DFT results

When a surface Hf atom (bonded to 6 O; 0.8 Å below the adsorbate-free surface's top heavy atom) beside intact adsorbed C2H4 on pristine monoclinic HfO2(001) (coverage 0.95 per nm²) is calculated with HSE06 ΔSCF on r²SCAN+rVV10 geometries (remark: its lab check passed, but had no case like this; the surface is metastable, as it has a lower form; a bond of the surface opens; less sure for a transition metal in a compound), the binding energy offset of the hafnium 4f7/2 photoemission peak from the substrate's own peak is 0.07 eV.
When the Li_{i}-Ga_{Si} associate in low quartz (SiO2) (charge 0, atom: Li with 4 O at 1.91 to 2.00 Å and 1 Si at 2.61 Å, part of the defect) is calculated with HSE06 ΔSCF on r²SCAN geometries (remark: such values missed their lab check, which had only other elements), the ΔEB(Li 1s) relative to Li_i (q = +1) is -1.62 eV.
We ran rev-vdW-DF2 on Ni2Al3(10-11)-Al surface carrying an atomic F adlayer (1.21 nm² cell) (remark: not checked against measurements; the surface itself rearranges; at best metastable in rev-vdW-DF2; may be far too high, as forms that rebuild the surface were set aside) and found that its average formation energy per adsorbate at a coverage of 16.5 nm⁻², relative to gas-phase F2 is -4.48 eV.
When an ordered monolayer of the thiol C12H23F3S (R-SH → RS* + ½ H2, R = 12,12,12-trifluorododecyl) on bare Rh(111) is calculated with BEEF-vdW on rev-vdW-DF2 geometries (remark: not checked against measurements; a small difference, which magnifies errors), the ΔE per added molecule (3.22 → 4.02 molecules/nm², ΔE < 0 favorable) is -2.7 eV and the ΔE per added molecule (4.02 → 4.60 molecules/nm², ΔE < 0 favorable) is -1.4 eV.
When a Zn atom (bonded to 5 O; to 4 O without the defect; 3.52 Å from the defect) at an O vacancy holding one H (charge -1; as H on metal; the missing O was bonded to 2 In and 1 Zn; nearest metals In at 1.5 Å, In at 1.8 Å, Zn at 2.1 Å, Ga at 3.3 Å and Zn at 3.5 Å) in amorphous InGaZnO4 of low density (5.24 g/cm³) is calculated with DFT (r2SCAN) (remark: not checked against measurements; a learned potential made the glass; it may ionize in a larger cell; metals trap two of the electrons, and in HSE06 such forms are almost never as stable as charge +1; without the cell's charged background, about 0.2 eV higher per unit of positive charge; with the core hole its sign may differ), the Zn 1s binding energy shift in the initial-state approximation, relative to the Zn mean in the pristine film is 0.00 eV and the ΔEB(Zn 1s, initial state) with respect to the same site in the defect-free cell is -0.09 eV.
We ran rev-vdW-DF2 on SiH3SiH2 adsorbed on Ru/Si-terminated CsCl-type RuSi(110) precovered with 3.1 PF3 per nm² (0.97 nm² cell) (remark: an adsorbate has partly split) and found that its net charge of the adsorbed species by Bader analysis is 0.49 e, its ΔWF on adsorption is -0.11 eV and its maximum harmonic vibrational wavenumber of the adsorbate is 2191 cm-1.
When an O atom (bonded to 1 In and 3 Zn; 3.39 Å from the defect) at an O vacancy holding two H (charge 0; as two H on metals; the missing O was bonded to 2 In and 2 Zn; nearest metals Zn at 2.1 Å, Zn at 2.1 Å, In at 2.2 Å, In at 2.8 Å and Zn at 3.2 Å) in a-InZnO (In:Zn = 1:5) is calculated with DFT (r2SCAN) (remark: such values missed their lab check; a learned potential made the glass), the C_Q(¹⁷O) is -2.46 MHz and the ηQ is 0.74.
We ran hybrid DFT (HSE06) on tetragonal (P42/nmc) Hf0.5Zr0.5O2 with La on 6.25% of the cation sites, Gd on 6.25% of the cation sites and compensating vacancies on 3.12% of the O sites (stress-free, one quasi-random Hf14Zr14La2Gd2O62 cell) (remark: not checked against measurements; the tetragonal cell is distorted, and is tetragonal only on average; 4f levels left out) and found that its theoretical energy band gap (counting any defect levels) is 5.62 eV.
We ran hybrid DFT (HSE06) on a Si dangling bond (backed by three Si, a centre of the Pb family) with added O near the interface of SiO2 layer on Si(001) (model no. 3) (0.9 Å into the Si from interface 1) (remark: one site in one model; the site was built around H, so may be tight; a lower structure may be missing; the passivant also bonds to other atoms; includes a wider rearrangement of the stack; its rebonding leaves an atom further out short of a bond; not checked against measurements) and found that its ΔE_rxn for passivation (ref. molecular O2, EF at Si midgap, neg. = exothermic) is -4.67 eV and its passivation reaction energy (negative if exothermic) from H2O, releasing H2, Fermi level at mid-gap of Si is -2.05 eV.
When B on C's site next to interstitial H in C (space group Fd-3m) (net spin 0 μB at charge 0 and 1 μB at charge -1) is calculated with DFT (r2SCAN) (remark: the pair isn't bound at some charges; one vibration describes it poorly; such values missed their lab check), the mean number of phonons emitted (Huang–Rhys factor) on relaxing in charge state 0 from the charge -1 geometry is 8.7, the 1D effective phonon energy ħΩ, charge 0, 0/-1 CCD is 165 meV and the 1D effective phonon energy ħΩ, charge -1, 0/-1 CCD is 142 meV.
We ran r²SCAN on r²SCAN+rVV10 geometries on the reaction Ta-N + HCl → Ta-Cl + H-N of one molecule with one Ta-N bond in amorphous phase of Ta3N5 (at one 2 Å bond picked for a low transition state, with the attacked Ta bonded to 5 N, and the leaving N to 3 Ta at angles of 113° and 137° to the bond) (remark: the same calculation in r2SCAN+rVV10 missed its lab check on reaction energies; a learned potential made the glass; other bonds change too; the search is unsure in glasses with a metal; the molecule splits at another bond first; the attacked bond doesn't fully break) and found that its energy of the product minus that of the free molecule plus the empty glass is 0.21 eV.
When a Si dangling bond (backed by three O) with added NH2 near the interface of SiO2 on Si0.75Ge0.25(110) strained to Si (4.3 Å into the amorphous SiO2 from interface 2) is calculated with HISS (remark: one site in one model; shallow levels aren't counted; a lower structure may be missing), the charge state stable throughout the band gap of Si0.75Ge0.25 is 0.00 e.
When an extra Rh atom in amorphous SiBCN with 8% H (charge +1, Fermi level at mid-gap, mean over cells' lowest sites) is calculated with PBEsol on r²SCAN geometries (remark: not checked against measurements; the glass is a bond-switching model; the guest binds to a flaw of the glass in some cells; charge or spin leaves the guest in some cells; an electronic state is unsure; the glass settled further in some cells; this method may prefer other sites), the incorporation energy with respect to bulk Rh is 0.30 eV and the E_sol (ref. free Rh atom) is -6.37 eV.
When a Zn atom (bonded to 4 O; 3.14 Å from the defect) at interstitial H (charge -1; as a hydroxyl; nearest metals Ga at 2.5 Å, Zn at 2.5 Å, In at 3.0 Å, In at 3.0 Å and Ga at 3.0 Å) in amorphous 1:3:6 indium-gallium-zinc oxide is calculated with LAK on r²SCAN geometries (remark: such values missed their lab check; a learned potential made the glass; it may ionize in a larger cell; metals trap two of the electrons, and in HSE06 such forms are almost never as stable as charge +1), the ⁶⁷Zn NQCC (C_Q) is 13.0 MHz.
We ran r²SCAN+rVV10 on the reaction H2Se(g) → SeH* + H* (dissociative adsorption) at the two atoms of one dimer (bare As and bare As) on clean GaAs(001) with the c(4×4)β reconstruction (the dimer is the middle one of its block, 1.28 nm² cell) and found that its d(Se–As) at the TS (bond formed) is 2.83 Å, its d(H–As) at the TS (bond formed) is 1.57 Å, its transition-state interatomic distance of the Se–H bond broken in the reaction is 2.24 Å and its lower bound on the imaginary mode frequency at the first-order saddle point is 462 cm-1.
We ran DFT (LDA) on an anatase TiO2 supercell of 12 formula units with 4 Mg and 8 Sb substituting for Ti (lowest arrangement found, stress-free, space group Cm, the ideal anatase cell's axes a ≤ b) (remark: the same calculation in r2SCAN+rVV10 missed its lab check) and found that its frequency of the soft mode polarized along a is 274 cm-1, its frequency of the soft mode polarized along b is 266 cm-1, its ω_soft (E ∥ c) is 429 cm-1, its fractional soft-mode contribution to ε_ion along a is 0.12, its soft-mode share of the b-axis lattice permittivity is 0.30 and its soft-mode share of the c-axis lattice permittivity is 0.27.